Simulation summary

crystal	symmetry	case	theory	remark	result
perovskite YTiO3	Pnma, No. 62	Pt_Ti center, 1-in-8 replacement	DFT-r2SCAN	doubtful	net spin moment of the cell 5.976 μB
tetragonal RbCuO	I4/mmm, No. 139	Ba_Rb center, 1-in-12 replacement	DFT-PBEsol	doubtful	net spin moment of the cell 0.333 μB; largest spin moment on one atom 0.007 μB
monoclinic RbNaZnS2	C2/c, No. 15	Ag_Zn center, 1-in-6 replacement	DFT (LDA)	-	net spin moment of the cell 0.998 μB; largest spin moment on one atom 0.199 μB
KInTe2	I4/mcm	neutral Te-on-In antisite, 32-atom cell	PBEsol+D3(BJ)	-	net spin moment of the cell 1 μB; largest spin moment on one atom 0.339 μB
orthorhombic Cd2Zn2SSe3	Amm2, No. 38	V_Cd⁰ center, supercell of 32 atoms	DFT (LDA)	doubtful	net spin moment of the cell 0.294 μB; largest spin moment on one atom 0.084 μB
BaLa2PdO5	P4/mbm	Cl substituting for O (6-fold site), 1 in 20	TM	-	net spin moment of the cell 1 μB; largest spin moment on one atom 0.618 μB
rhombohedral ScIn3S6	R3, No. 146	As_S center (site 2 of 2), 1-in-18 replacement	DFT-r2SCAN	-	net spin moment of the cell 1 μB; largest spin moment on one atom 0.441 μB
monoclinic CaTiF5	C2/c, No. 15	Pb_Ti center, dopant: Pb, 16.7%	LDA+U	-	net spin moment of the cell 4 μB; largest spin moment on one atom 0.919 μB
cubic NbFe2	Fd-3m, No. 227	Cu_Fe center, 1-in-16 replacement	DFT-PBEsol	doubtful	net spin moment of the cell 13.7 μB
orthorhombic Mg2Cd3S5	Imm2, No. 44	V_Cd⁰ center (site 1 of 2), supercell of 30 atoms	PBEsol+D3(BJ)	doubtful: the moment doesn't fit the electron count, so bands are partly filled on this k-mesh	net spin moment of the cell 1.593 μB; largest spin moment on one atom 0.189 μB
wurtzite GaN	P63mc	Ca substituting for Ga, 1 in 18	DFT-r2SCAN	-	net spin moment of the cell 0.999 μB; largest spin moment on one atom 0.152 μB
SrCaMgPAs	Cmc21	Si substituting for P, 1 in 6	PBEsol+SOC	doubtful: the moment doesn't fit the electron count, so bands are partly filled on this k-mesh	net spin moment of the cell 0.815 μB; largest spin moment on one atom 0.124 μB; largest orbital moment on one atom, in size 0.005 μB
cubic MgO2	Pa-3, No. 205	As_Mg center, 1-in-16 replacement	M05-2X	-	net spin moment of the cell 1 μB
tetragonal Mg2TiO4	-	Mn_Ti center, 1-in-4 replacement	DFT-r2SCAN	-	net spin moment of the cell 3 μB; largest spin moment on one atom 2.861 μB
monoclinic Cs2HfF4Cl2	C2/m, No. 12	Se_Cl center, 1-in-8 replacement	DFT-PBEsol	-	net spin moment of the cell 1 μB; largest spin moment on one atom 0.648 μB
CrCdO6I	P312	neutral Cr interstitial, 27-atom cell	DFT (LDA)	not the ground state	net spin moment of the cell 9 μB; largest spin moment on one atom 2.712 μB
trigonal Ca2MgS3	P-3m1, No. 164	Li_Mg center, 1-in-4 replacement	r2SCAN+D3(BJ)	doubtful	net spin moment of the cell 0.000 μB; largest spin moment on one atom 0.000 μB
chalcopyrite CuBS2	-	Ni_B center, 1-in-10 replacement	PBEsol+SOC	doubtful: the moment doesn't fit the electron count, so bands are partly filled on this k-mesh	net spin moment of the cell 2.546 μB; largest spin moment on one atom 1.004 μB; largest orbital moment on one atom, in size 0.064 μB
monoclinic NaH3N2C2O3	P2_1/m, No. 11	F_O center (site 1 of 3), 1-in-12 replacement	DFT-r2SCAN	-	net spin moment of the cell 1 μB; largest spin moment on one atom 0.343 μB
rhombohedral KScIn2Br6	R3, No. 146	Cd_In center (site 2 of 2), 1-in-6 replacement	DFT (LDA)	doubtful: the moment doesn't fit the electron count, so bands are partly filled on this k-mesh	net spin moment of the cell 0.748 μB; largest spin moment on one atom 0.161 μB
Sr2Nb2O7	C2/m	neutral Sr vacancy, 33-atom cell	DFT-PBEsol	-	net spin moment of the cell 2 μB; largest spin moment on one atom 0.333 μB
Hf2TiS5Se	-	V_S⁰ center (site 3 of 5) in a sheet, supercell of 27 atoms	v2-sregTM	-	net spin moment of the cell 2 μB; largest spin moment on one atom 0.429 μB
CsRbBrI	P4/mmm	S substituting for Br, 1 in 8	DFT (LDA)	-	net spin moment of the cell 1 μB; largest spin moment on one atom 0.893 μB
cubic Li2PtH6	Fm-3m, No. 225	In_Pt center, 1-in-8 replacement	DFT-r2SCAN	-	net spin moment of the cell 1 μB; largest spin moment on one atom 0.122 μB
monoclinic AsNbO4	Pc, No. 7	Cl_O center (site 3 of 4), 1-in-16 replacement	optB88-vdW	-	net spin moment of the cell 1 μB; largest spin moment on one atom 0.653 μB
hexagonal BaNiO3	P6_3mc, No. 186	Co_Ni center, 1-in-6 replacement	N12	-	net spin moment of the cell 1 μB; largest spin moment on one atom 0.562 μB
Sr3Ca3As4P2	P-62m	Si substituting for P, 1 in 6	DFT (LDA)	doubtful	net spin moment of the cell 0.006 μB; largest spin moment on one atom 0.001 μB
LiLa2FeO6	R-3	Ir substituting for Fe, 1 in 4	rVV10	not the ground state	net spin moment of the cell 11 μB; largest spin moment on one atom 2.199 μB
SnGe5	P63mc	As substituting for Ge (site 4 of 5), 1 in 40	DFT-HSE06	doubtful	net spin moment of the cell 0.500 μB; largest spin moment on one atom 0.028 μB
ZrTeS4	Pmn21	Br substituting for S (site 1 of 4), 1 in 16	DFT (LDA)	doubtful	net spin moment of the cell 0.108 μB; largest spin moment on one atom 0.021 μB
Li4UO5	I4/m	P substituting for O (next to 5 Li and 1 U), 1 in 20	r2SCANh	-	net spin moment of the cell 1 μB; largest spin moment on one atom 0.364 μB
Ga2AlSb3	P63mc	neutral Sb vacancy (next to 3 Al and 1 Ga), 36-atom cell	r2SCAN+D3(BJ)-ATM	doubtful	net spin moment of the cell 1 μB